Calculated properties

formula	symmetry	method	result
La4Pb5	C2/m	r²SCAN	crystal density 8.83 g/cm^3; ΔE vs. competing phases 6 meV/atom; cohesive energy Ec 4.07 eV per atom; DOS(EF) 0.57 per eV per atom
HoV2B6	P6/mmm	GGA-PBE	crystal density 6.81 g/cm^3; ΔE vs. competing phases 25 meV/atom; DOS(EF) 0.29 per eV per atom
inverse spinel Mn2FeO4	Imma	GGA-PBE	crystal density 5.04 g/cm^3; ΔE vs. competing phases 47 meV/atom; cohesive energy Ec 5.06 eV per atom; DOS(EF) 0.33 per eV per atom
NaCuMnSe2	P3m1	r²SCAN	crystal density 4.79 g/cm^3; ΔE vs. competing phases -10 meV/atom; cohesive energy Ec 3.50 eV per atom
BaSeO3	P213	GGA-PBE	crystal density 4.38 g/cm^3; ΔE vs. competing phases 53 meV/atom; cohesive energy Ec 4.63 eV per atom
LiRh6P4	P-6m2	r²SCAN	crystal density 8.32 g/cm^3; cohesive energy Ec 5.16 eV per atom; DOS(EF) 0.39 per eV per atom
ScBC	P63/mmc	r²SCAN	crystal density 4.20 g/cm^3; ΔE vs. competing phases 45 meV/atom; cohesive energy Ec 6.60 eV per atom; DOS(EF) 0.12 per eV per atom
perovskite SmRhO3	-	GGA-PBE	crystal density 8.25 g/cm^3; ΔE vs. competing phases -24 meV/atom
LiCa10Al	I4/mmm	r²SCAN	crystal density 1.59 g/cm^3; ΔE vs. competing phases 18 meV/atom; cohesive energy Ec 2.21 eV per atom; DOS(EF) 1.04 per eV per atom
AlGeS	R-3m	r²SCAN	crystal density 3.20 g/cm^3; ΔE vs. competing phases 61 meV/atom; cohesive energy Ec 4.14 eV per atom
Zr2FeCo3	P63/mmc	GGA-PBE	crystal density 8.22 g/cm^3; cohesive energy Ec 5.71 eV per atom; DOS(EF) 1.18 per eV per atom
V3OsBe3	P6mm	r²SCAN	crystal density 7.78 g/cm^3; cohesive energy Ec 5.05 eV per atom; DOS(EF) 0.54 per eV per atom